{"formula": "amorphous HfO2 with 6.7 OH per nm²", "case": "HfI4 adsorbed on a full inhibitor layer of (dimethylamino)trimethylsilane (bound by SiMe3(NMe2) + H* → SiC3H9* + C2H7N; 2.5 per nm²), less one molecule per cell,, 1.19 nm² cell", "xc": "transition-state theory on optB88-vdW//r2SCAN+rVV10", "remark": "not checked against measurements; it binds more strongly between the inhibitors; one patch of a glass that a learned potential made; with estimated vibrations", "log10[k_des,mol (s⁻¹)] at 150 °C": 3.0, "log10[k_des,mol (s⁻¹)] at 250 °C": 6.0, "log10[k_des,mol (s⁻¹)] at 350 °C": 8.0}